Simulation summary

bare Ru(0001), surface Ru atom (bonded to 9 Ru, and to N and Mo of the adsorbate; 0.2 Å above the adsorbate-free surface's top heavy atom; one of 3 alike) beside intact adsorbed Mo(NMe2)4, coverage 0.99 per nm²; PBEsol ΔSCF on r²SCAN+rVV10 geometries (remark: its lab check passed, but had no case like this); Ru 3d5/2 core-level binding energy (CLBE, Fermi-level reference, aligned to one measured peak) 279.98 eV; Ru 3d5/2 CLS relative to the substrate component -0.01 eV